Simulation summary

| crystal | case | functional | q_IAO(Cr) [e] | IAO fragment charge of the H3PO4 ligand [e] | average net charge per oxo ligand from IAO population analysis [e] | max q_IAO(H) [e] |
|---|---|---|---|---|---|---|
| [CrO3(H3PO4)] in water | tetrahedral, singlet, ligand bound by 1 phosphoryl O, protonated at phosphoryl O ×3; ligand, in any protonation state: phosphate | ωB97M-V/SMD//B3LYP-D4 with no outer waters | 1.42 | 0.34 | -0.59 | 0.465 |